Sn3Ge8Si in P3m1, As substituting for Si, 1 in 4 / MS1 (remark: doubtful: the moment doesn't fit the electron count, so bands are partly filled on this k-mesh) / net magnetic moment of the simulation cell (spin only) 0.657 Bohr magnetons / maximum spin magnetic moment on a single atom 0.058 Bohr magnetons